Compound  Space group  System  Theory  Remark  Surface energy per unit area [J m-2]
MgPd2Sb  Fm-3m  (110) surface, 9.1 Å film  r²SCAN+SOC  -  0.73
perovskite SrHfS3  Pnma  (100) surface, 7.0 Å film  r2SCAN meta-GGA  -  0.63
CaPtSi  P21/c  (010) surface, 5.7 Å film  r2SCAN meta-GGA  -  1.12
tetragonal MnPdNiGa  #119  (100)-oriented surface, 5.7 Å film  HISS  doubtful: it includes the strain energy of another functional's geometry  1.57
MgTiO3  P-1  (001) surface, 10.1 Å film  HSE06 hybrid DFT  -  0.66
hexagonal IrNi5  #189  (10-10)-oriented surface, 11.3 Å film  MACE-MPA-0 (machine-learned potential)  -  2.36
rhombohedral YBiO3  #148  (0001)-oriented surface, 9.8 Å film  WC  -  0.95
tetragonal La3Ti2N6  #139  (101)-oriented surface, 3.9 Å film  DFT-LDA  doubtful: it includes the strain energy of another functional's geometry  1.37
monoclinic SrLa2SnO6  #14  (001)-oriented surface, 12.0 Å film  DFT (PBEsol)  -  0.83
L12 Ni3Fe  #221  (311)-oriented surface, 6.3 Å film  DFT-LDA  doubtful: it includes the strain energy of another functional's geometry  3.40
orthorhombic SrMg5In6  #65  (010)-oriented surface, 21.2 Å film  DFT-LDA  doubtful: it includes the strain energy of another functional's geometry  0.84
rhombohedral Mg2Sc2Pt3  #166  (10-11)-oriented surface, 11.6 Å film  r²SCAN+SOC  doubtful: it includes the strain energy of another functional's geometry  1.53
monoclinic dipotassium hexabromoosmate (K2OsBr6)  #12  (001)-oriented surface, 11.9 Å film  HSE06 hybrid DFT  -  0.05
cubic LiMgPtSb  #216  (110)-oriented surface, 6.9 Å film  r²SCAN+rVV10  doubtful: it includes the strain energy of another functional's geometry  0.68
orthorhombic ordered Cd0.75Hg0.25O  #31  (110)-oriented surface, 9.6 Å film  GAM  doubtful: it includes the strain energy of another functional's geometry  0.83
tetragonal RhPtCu4  #123  (110)-oriented surface, 5.7 Å film  DFT (PBEsol)  -  2.09